* In4SbP3 (space group P-43m): r2SCAN density 5.008 g/cm³, mean distance to the nearest neighbour 2.609 Å, lattice constant a 6.068 Å, mean distance from P to its 4 nearest neighbours 2.589 Å, mean distance from Sb to its 4 nearest neighbours 2.751 Å
* Rh3IrCaSr (space group R3m): r2SCAN density 9.461 g/cm³, mean distance to the nearest neighbour 2.821 Å, mean distance from Ca to its 16 nearest neighbours 3.191 Å, mean distance from Sr to its 16 nearest neighbours 3.192 Å
* Rb4TeSSe4 (space group Cm): r2SCAN density 3.866 g/cm³, mean distance to the nearest neighbour 2.811 Å, lattice constant a 11.06 Å, lattice constant b 7.901 Å, lattice constant c 8.039 Å, β of the conventional cell 91.34 °
* Co2Hf3Ge3 (space group Cmcm): r2SCAN density 11.45 g/cm³, mean distance to the nearest neighbour 2.495 Å, lattice constant a 3.928 Å, lattice constant b 9.713 Å, lattice constant c 13.25 Å, mean distance from Ge to its 9 nearest neighbours 2.686 Å
* Sr4Ca4MgAg3 (space group P1): r2SCAN density 3.229 g/cm³, mean distance to the nearest neighbour 3.130 Å, lattice constant a 6.871 Å, lattice constant b 7.806 Å, lattice constant c 9.345 Å, mean distance from Ag to its 8 nearest neighbours 3.283 Å
* GaAl2Pt3Zr3 (space group Amm2): PBEsol density 10.45 g/cm³, mean distance to the nearest neighbour 2.663 Å, lattice constant a 3.597 Å, lattice constant b 12.21 Å, lattice constant c 7.109 Å, mean distance from Ga to its 4 nearest neighbours 2.647 Å
* Ba3FeRuO8 (space group R3m): r2SCAN density 5.521 g/cm³, mean distance to the nearest neighbour 1.974 Å, lattice constant a 5.762 Å, lattice constant c 21.87 Å, mean distance from Fe to its 4 nearest neighbours 1.784 Å, mean distance from Ru to its 4 nearest neighbours 1.782 Å
* Bi2AuAg2K2Fr (space group C2/m): HSE06 density 6.670 g/cm³, mean distance to the nearest neighbour 3.178 Å, lattice constant a 11.27 Å, lattice constant b 6.381 Å, lattice constant c 8.750 Å, β of the conventional cell 116.4 °
* Ni3CuCo6Ru6 (space group Fmm2): PBEsol density 10.69 g/cm³, mean distance to the nearest neighbour 2.492 Å, lattice constant a 8.210 Å, lattice constant b 10.24 Å, lattice constant c 8.868 Å, mean distance from Cu to its 12 nearest neighbours 2.563 Å
* CaMgP2Te6 (space group R3): HSE06+D3 density 4.642 g/cm³, mean distance to the nearest neighbour 2.526 Å, lattice constant a 7.117 Å, lattice constant c 21.82 Å, mean distance from Te to its nearest neighbour 2.442 Å
* PtCaGe (space group P213): r2SCAN density 7.598 g/cm³, mean distance to the nearest neighbour 2.644 Å, lattice constant a 6.456 Å, mean distance from Ge to its 3 nearest neighbours 2.379 Å
* Ca2Rb3CsH8 (space group Amm2): HSE06 density 2.579 g/cm³, mean distance to the nearest neighbour 2.480 Å, lattice constant a 6.404 Å, lattice constant b 6.403 Å, lattice constant c 15.00 Å, mean distance from Cs to its 9 nearest neighbours 3.189 Å
* Co4Nb2TiGe4 (space group Imm2): r2SCAN density 8.412 g/cm³, mean distance to the nearest neighbour 2.409 Å, lattice constant a 3.722 Å, lattice constant b 6.487 Å, lattice constant c 12.42 Å, mean distance from Ti to its 6 nearest neighbours 2.725 Å
* Y6S3Te5Se (space group Cm): r2SCAN+D3(BJ) density 4.883 g/cm³, mean distance to the nearest neighbour 2.858 Å, lattice constant a 7.321 Å, lattice constant b 12.68 Å, lattice constant c 10.16 Å, β of the conventional cell 103.9 °
* Ge3Sn3Si2 (space group Cm): r2SCAN density 4.985 g/cm³, mean distance to the nearest neighbour 2.479 Å, lattice constant a 8.403 Å, lattice constant b 8.415 Å, lattice constant c 7.266 Å, β of the conventional cell 125.2 °
* Sn4Pb2TeSSe4 (space group Cmmm): PBEsol density 6.843 g/cm³, mean distance to the nearest neighbour 2.956 Å, lattice constant a 6.051 Å, lattice constant b 18.09 Å, lattice constant c 6.052 Å, mean distance from S to its 6 nearest neighbours 2.992 Å